PBEsol on rescaled r2SCAN geometries predicts that B diffusing interstitially in Ti₂N (P4₂/mnm) (remark: not checked against measurements) has a [001] migration barrier ΔE_mig without zero-point vibrational energy (ZPVE) of 0.56 eV and an Em along [001] (incl. r2SCAN ZPE) of 0.53 eV.